Computed values

Task: estimate the one-shot HSE06 on r2SCAN+rVV10 orbitals and geometries result for a free-standing (101) film of 5 cation layers cut from polar orthorhombic (Pca21) Hf0.5Zr0.5O2 (polar axis c, Hf and Zr in alternate planes, bare) (remark: not checked against measurements; includes the effect of the field from its faces' net charge; it may have no barrier to the lower form; only metastable).
Answer: slab energy in excess of the bulk crystal divided by the total area of both surfaces 1.727 J m-2 and excess energy over the monoclinic bulk crystal (space group P21/c) 859.4 meV per cation

Task: estimate the HSE06 on r2SCAN+rVV10 geometries result for a free-standing (110) film of 6 cation layers cut from tetragonal (P42/nmc) HfO2 (indexed on a 3.6 × 3.6 × 5.2 Å cell, with 1 × (O replaced by 2 Cl) on each face per 26 Å² cell) (remark: not checked against measurements; the film left that phase as it relaxed, and what it became depends on the search).
Answer: slab excess energy over the bulk crystal and isolated HCl and H2O at 0 K, divided by the combined area of both faces 0.600 J m-2, relative energy (references: monoclinic P21/c bulk, free HCl and free H2O, 0 K) 317.0 meV per cation and absolute electrostatic potential energy difference between the vacuum regions on either side of the slab 0.00 eV